Calculated properties

At the DFT (r2SCAN) level, ScMnRh2 (P4/mmm) shows an intensity reflection coefficient at 450 nm of 44 %, an intensity reflection coefficient at 550 nm of 48 %, an intensity reflection coefficient at 633 nm of 52 % and an intensity reflection coefficient at 650 nm of 54 %.

According to r²SCAN shifted to the HSE06 gap, α-LiGaSiO4 has a static index of refraction (electronic only) of 1.60, an electronic dielectric constant of 2.57, a n(589 nm) of 1.62, a Δn(λ → ∞) of 0.012, a birefringence at a wavelength of 589 nm of 0.013 and a reciprocal dispersive power of 68.

At the DFT (r2SCAN) level, Sc3CBi (Cmcm) shows an absorptive part of the interband relative permittivity at 0.5 eV of 16, an absorptive part of the interband relative permittivity at 0.75 eV of 19, an absorptive part of the interband relative permittivity at 1 eV of 17, an absorptive part of the interband relative permittivity at 1.25 eV of 12, an absorptive part of the interband relative permittivity at 1.5 eV of 9.5 and an absorptive part of the interband relative permittivity at 2 eV of 11.

According to r²SCAN+rVV10, Ca1 Cl6 Sn1 (#12) has an in-plane electron mass of 0.62 m₀, an electron density-of-states effective mass of 0.72 m₀, an effective conduction band density of states (300 K) of 1.5e+19 cm^-3, an energy separation to the next conduction band of 3.77 eV, an effective mass of a hole (m*_h) of 4.8 m₀ and a m_h* (∥ layers) of 3.7 m₀.

According to r²SCAN+U+rVV10, Cl8 Cs1 Cu2 Ni1 (#147) has a copper site moment of 0.64 Bohr magnetons and a nickel site moment of -1.56 Bohr magnetons.

At the DFT (r2SCAN) level, SrIr2GeSi (I4mm) shows a real permittivity ε′ at 633 nm of 2.7 and a dielectric loss factor ε″ at 633 nm wavelength of 14.

At the r²SCAN+U level, H1 Li1 O10 P3 V1 (#13) shows a magnetization of 0.11 T.

At the DFT (r2SCAN) level, Co2 Pt1 Y3 (#123) shows a logarithmic derivative of the magnetic moment with respect to volume of 1.26 and a bulk modulus (K) of 89.2 GPa.